Calculated properties

AgPt2B [P2_1/m], (100) slab, 11.2 Å thick by HSEsol (remark: doubtful: it includes the strain energy of another functional's geometry) -> γ_surf 1.72 J m-2
ScZrZn2 [P4/mmm], (110) surface, 4.6 Å film by HSE06 (remark: doubtful: it includes the strain energy of another functional's geometry) -> γ_surf 1.67 J m-2
ZnAg4Ca5 [P4/mmm], (101) slab, 7.2 Å thick by r²SCAN+rVV10 -> γ_surf 0.90 J m-2
Ag3Te [Pm-3m], (111) slab, 9.8 Å thick by HSE06 (remark: doubtful: it includes the strain energy of another functional's geometry) -> γ_surf 0.38 J m-2
Cu4ZrMg3 [R-3m], (10-10) slab, 6.4 Å thick by PBEsol -> γ_surf 1.53 J m-2
CuPt [I4_1/amd], (001) slab, 20.9 Å thick by PET-OMat-S (machine-learned potential) -> γ_surf 1.76 J m-2
L12 FePd3 [Pm-3m], (311) surface, 4.6 Å film by PBEsol -> γ_surf 1.98 J m-2
Pb3Sn2S4Se [I4mm], (110) surface, 11.7 Å film by r²SCAN (remark: doubtful: it includes the strain energy of another functional's geometry) -> γ_surf 0.11 J m-2
Ni2IrSb6 [P-31m], (10-11) slab, 11.3 Å thick by r²SCAN+rVV10 (remark: doubtful: it includes the strain energy of another functional's geometry) -> γ_surf 1.13 J m-2
SrCaGe [P-62m], (10-10) surface, 20.8 Å film by PBEsol -> γ_surf 0.72 J m-2
CuCa2F8 [C2/m], (100) slab, 13.3 Å thick by PBEsol -> γ_surf 0.50 J m-2
CaCu2Al [R-3m], (10-10) surface, 12.1 Å film by PBEsol -> γ_surf 1.40 J m-2
BiTeS2O [P4/nmm], (101) slab, 11.3 Å thick by r²SCAN-L (remark: doubtful: it includes the strain energy of another functional's geometry) -> γ_surf 0.35 J m-2
TaVO4 [P2_1/c], (010) slab, 7.0 Å thick by GAM (remark: doubtful: it includes the strain energy of another functional's geometry) -> γ_surf 0.96 J m-2
CrB-type ScSi, (100) slab, 9.9 Å thick by r²SCAN+D3(BJ)-ATM -> γ_surf 2.16 J m-2
Ti3FeIr2 [P4/mmm], (110) surface, 8.2 Å film by PBEsol -> γ_surf 2.54 J m-2